Simulation summary

1. S migration along the Ti-terminated Rh(111)/TiN(111) coincidence interface, commensurate 16:13 interface supercell, rotated 13.9°, TiN strained -0.4%/-0.4%: RPBE (remark: the same calculation in r2SCAN missed its lab check; an idealized interface; may depend on the cell's width) migration barrier of the pair of substitutional S and a vacancy on Rh sites (along [-101]) 1.82 eV, migration barrier of the pair of substitutional S and a vacancy on Rh sites (along [1-21]) 1.82 eV